Within r2SCAN, a neutral Ge-on-Al antisite defect (site 3 of 3) in Al5Ge (aluminum germanide) (Cmmm, No. 65) (supercell of 36 atoms) is found to have a mean outward shift of the defect site's first shell of neighbours of 0.021 Å and a largest shift of a host atom of 0.082 Å. The (100) surface plane of CaBe2Ge2-type SrPd2Sb2 (6.9-Å-thick slab) was studied in r2SCAN, where its work function equals 4.00 eV. Within PBEsol, a neutral Na-on-Cu antisite in NaCuS (P63/mmc) (24-atom cell, from the pure elements) is found to have a defect formation energy of 0.13 eV. Within r2SCAN, the Co-Cu-Al compound Co2CuAl2 (Fmmm, No. 69) is found to have a calculated band gap of 0.00 eV.